{"formula": "F-covered AlN(0001) (3 F per 4 topmost Al)", "case": "surface F atom (bonded to Al; level with the adsorbate-free surface's top heavy atom; one of 3 alike) beside intact adsorbed MeOH, coverage 1.00 × 10¹⁴ cm⁻²", "xc": "r²SCAN+rVV10", "remark": "the slab has an unscreened polarization field; a bond of the surface opens", "bond length F-Al [Å]": 1.67}